Computed values

compound; symmetry; system; method; remark; mh* (harmonic average over directions) [m₀]
barium aluminum niobate; Fm-3m; +2% biaxial strain in the (111) plane; mBEEF; doubtful: the result may have an error that comes from the set-up or the analysis; 1.360
NiPt2Ti3Si3; P3m1; -1% uniaxial strain along [11-20]; LAK; -; 1.124
ordered W0.75Mo0.25O3; I4mm; -; mTASK; doubtful; 1.522
C10H6S2; P-1; at 0.5 GPa; rVV10; doubtful; 2.779
GaScLa2O6; C2/m; -; r2SCAN+rVV10; -; 1.241
beta-bismuth sesquioxide; -; -; MN12-L; doubtful; 2.705
Al2BiLaO6; P4/mmm; -; r2SCAN+rVV10; doubtful; 1.218
RhTeCl; C2/m; -; r2SCAN+D3(BJ); -; 1.212